First-principles data

rutile TiO2 (space group No. 136), Fe_Ti center
functional: HSE06
remark: less sure for a partly filled d or f shell; the host's gap is unsure; this method missed its lab check
trap level E_t − E_v (3+/0): 0.55 eV
trap depth E_c − E_t (3+/0): 2.87 eV
trap level E_t − E_v (0/-): 0.65 eV
trap depth E_c − E_t (0/-): 2.77 eV
trap level E_t − E_v (-/2-): 2.60 eV
trap depth E_c − E_t (-/2-): 0.82 eV

wurtzite BeO (space group P63mc), W on Be's site
functional: HSE06
remark: spin-orbit coupling matters here, and is left out; less sure for a partly filled d or f shell; the host's gap may be too narrow
trap level E_t − E_v (4+/3+): 1.02 eV
trap depth E_c − E_t (4+/3+): 8.55 eV
trap level E_t − E_v (3+/2+): 2.09 eV
trap depth E_c − E_t (3+/2+): 7.48 eV
trap level E_t − E_v (2+/+): 4.47 eV
trap depth E_c − E_t (2+/+): 5.09 eV

2H-MoTe2, Er_Mo center
functional: r2SCAN+rVV10 with HSE06 band edges
remark: the carriers may be the host's own; this method missed its lab check; 4f levels left out
trap level E_t − E_v (0/-): 0.47 eV
trap depth E_c − E_t (0/-): 0.72 eV
trap level E_t − E_v (-/2-): 0.79 eV
trap depth E_c − E_t (-/2-): 0.40 eV

ferroelectric LiNbO3 (space group R3c), Au on Nb's site
functional: G0W0 from r2SCAN + r2SCAN relaxation energies
remark: spin-orbit coupling matters here, and is left out; less sure for a partly filled d or f shell; a charge may not be stable; the host's gap is unsure; not converged with the cell's size; not checked against measurements
trap level E_t − E_v (2-/3-): 3.47 eV
trap level E_t − E_v (3-/4-): 3.53 eV

4H-SiC, Mg_Si-F_i pair, most stable configuration of each charge state
functional: HSE06
remark: the spin is unsure; not checked against measurements
trap level E_t − E_v (+/0): 0.54 eV
d(E_T − E_V)/dp, +1/0 level: 1 meV/GPa
pressure coefficient of the (+1/0) transition level relative to the conduction band, as depth below the CBM: 1 meV/GPa

ZrO2 (space group No. 137), Gd_Zr center
functional: HSE06
remark: the host's gap may be too narrow; not checked against measurements; 4f levels left out
trap level E_t − E_v (+/-): 1.50 eV
trap depth E_c − E_t (+/-): 4.21 eV

cubic BAs, Cr_B center, most stable configuration of each charge state
functional: r²SCAN
remark: not checked against measurements
trap level E_t − E_v (0/-): 1.04 eV
d(E_T − E_V)/dp, 0/-1 level: 5 meV/GPa
pressure coefficient of the (0/-1) transition level relative to the conduction band, as depth below the CBM: -12 meV/GPa

Al7BN8 (space group No. 8), Zn_i center, ordered alloy
functional: DD-RSH-CAM
remark: a lower state may be missing; the guest may have taken a host atom's site; this method missed its lab check
trap level E_t − E_v (+/0): 3.73 eV
trap depth E_c − E_t (+/0): 2.17 eV

corundum (Al2O3), C_O-H_i pair, total magnetic moment 0 μB for q = +1 and 1 μB for q = 0
functional: r²SCAN
remark: this method missed its lab check
trap level E_t − E_v (+/0): 1.57 eV
trap depth E_c − E_t (+/0): 5.58 eV

ZrHfO4 (space group No. 2), Be_Hf center, ordered alloy
functional: r2SCAN with HSE06 band edges + a polaron self-interaction correction
remark: the host's gap may be too narrow; the carriers probably lie mostly on the host's atoms
trap level E_t − E_v (-/2-): 1.21 eV
trap depth E_c − E_t (-/2-): 4.17 eV

GaSb, Sr_Ga center
functional: r2SCAN+rVV10 with HSE06 band edges
remark: an unsure finite-size correction; spin-orbit coupling matters here, and is left out; a charge may not be stable; this method missed its lab check
trap level E_t − E_v (0/-): 0.21 eV
trap depth E_c − E_t (0/-): 0.66 eV

intralayer interstitial H in free-standing monolayer HfSe2 (1T phase)
functional: r2SCAN+rVV10
remark: a shallow level, mostly set by the cell's size; depends on the cell's size; the same atoms are lower as another defect; such values missed their lab check
trap level E_t − E_v (0/-): 0.17 eV
trap depth E_c − E_t (0/-): 0.78 eV
vacuum-referenced (0/-1) charge transition level: -5.73 eV

Cu2O (space group Pn-3m), Cl on O's site next to Zn on Cu's site, in its lowest form at each charge
functional: DD-r2SCAN
remark: not checked against measurements
trap level E_t − E_v (+/0): 0.27 eV
d(E_T − E_V)/dp, +1/0 level: -89 meV/GPa
pressure coefficient of the (+1/0) transition level relative to the conduction band, as depth below the CBM: 109 meV/GPa

Si, Au_Si-Cr_i pair, total magnetic moment 3 μB for q = 0 and 4 μB for q = -1
functional: DD-r2SCAN
trap level E_t − E_v (0/-): 1.02 eV
trap depth E_c − E_t (0/-): 0.13 eV

free-standing 1T-HfS2 ML with CO in place of one S atom
functional: rev-vdW-DF2
remark: the same atoms are lower as another defect; such values missed their lab check
trap level E_t − E_v (0/-): 1.05 eV
trap depth E_c − E_t (0/-): 0.18 eV
vacuum-referenced (0/-1) charge transition level: -5.47 eV
trap level E_t − E_v (2+/0): 0.47 eV
trap depth E_c − E_t (2+/0): 0.75 eV
vacuum-referenced (+2/0) charge transition level: -6.04 eV

CdMg3Te4 (space group No. 215), N_i center, ordered alloy
functional: G0W0 from r2SCAN + r2SCAN+rVV10 relaxation energies
remark: a lower state may be missing; spin-orbit coupling matters here, and is left out; a charge may not be stable; an unsure finite-size correction; the host's gap may be too narrow; not converged with the cell's size; not checked against measurements
trap level E_t − E_v (-/3-): 3.07 eV

rutile GeO2, Cu_Ge center, total magnetic moment 2 μB for q = -1 and 1 μB for q = -2
functional: DD-r2SCAN
trap level E_t − E_v (-/2-): 3.06 eV
trap depth E_c − E_t (-/2-): 1.94 eV

Fe on B's site in free-standing monolayer h-BN
functional: dielectric-dependent range-separated hybrid r2SCAN
remark: such values missed their lab check
trap level E_t − E_v (+/0): 0.64 eV
vacuum-referenced (+1/0) charge transition level: -7.20 eV
trap level E_t − E_v (0/-): 4.91 eV
vacuum-referenced (0/-1) charge transition level: -2.94 eV

Al3GaP4 (space group No. 215), Ag_Al center, ordered alloy
functional: DD-RSH-CAM
remark: less sure for a partly filled d or f shell
trap level E_t − E_v (+/0): 0.32 eV
trap depth E_c − E_t (+/0): 2.14 eV
trap level E_t − E_v (0/-): 0.91 eV
trap depth E_c − E_t (0/-): 1.56 eV
trap level E_t − E_v (-/2-): 1.28 eV
trap depth E_c − E_t (-/2-): 1.18 eV

an extra Ag atom in hydrogenated amorphous silicon carbonitride (SiCN:H) with 39% H, mean over cells' lowest sites
functional: PBEsol on r2SCAN geometries
remark: not checked against measurements; the glass is a bond-switching model
trap level E_t − E_v (+/-): 1.69 eV

cubic diamond (C), Mg_C-V_C pair, total magnetic moment 2 μB for q = -2 and 1 μB for q = -3
functional: HISS
remark: an unsure charge correction; this method missed its lab check
trap level E_t − E_v (2-/3-): 4.55 eV
trap depth E_c − E_t (2-/3-): 1.46 eV

an extra Ag atom in amorphous SiOₓ with x = 1.5, mean over cells' lowest sites
functional: DD-PBE0 on r2SCAN geometries
remark: not checked against measurements; the glass is a bond-switching model; charge or spin leaves the guest in some cells
trap level E_t − E_v (+/0): 3.16 eV
trap level E_t − E_v (0/-): 3.74 eV

an extra Ta atom in hydrogenated amorphous silicon nitride (SiN:H) with 20% H, mean over cells' lowest sites
functional: r²SCAN
remark: not checked against measurements; the glass is a bond-switching model
trap level E_t − E_v (2+/+): 0.55 eV
trap level E_t − E_v (+/0): 2.16 eV

single hydrogen atom adsorbed on a suspended TiS3 monolayer
functional: rev-vdW-DF2
remark: depends on the cell's size; a carrier spreads over the cell; the same atoms are lower as another defect; such values missed their lab check
trap level E_t − E_v (+/0): 0.02 eV
trap depth E_c − E_t (+/0): 0.27 eV
vacuum-referenced (+1/0) charge transition level: -5.56 eV